DFT results

compound; space group; case; theory; result
BaHfRuAs2; I-4m2; -; PBEsol+DMFT; "maximum long-time d-shell magnetic moment in the paramagnetic phase 0.216 Bohr magnetons; largest instantaneous d-shell moment m_inst 1.522 Bohr magnetons; effective mass enhancement 1.178"
Rh2CuAl9; P-3m1; -; PBEsol+DMFT; "maximum long-time d-shell magnetic moment in the paramagnetic phase 0.044 Bohr magnetons; largest instantaneous d-shell moment m_inst 1.131 Bohr magnetons; effective mass enhancement 1.024"
MgVO3; Cmcm; ε_biax = +1.6% in the (100) plane, all other strains zero; PBEsol+DMFT; "maximum long-time d-shell magnetic moment in the paramagnetic phase 1.015 Bohr magnetons; largest instantaneous d-shell moment m_inst 1.586 Bohr magnetons"
2H-VTe2; -; -; PBEsol+DMFT; "maximum long-time d-shell magnetic moment in the paramagnetic phase 0.782 Bohr magnetons; largest instantaneous d-shell moment m_inst 2.009 Bohr magnetons; effective mass enhancement 1.812"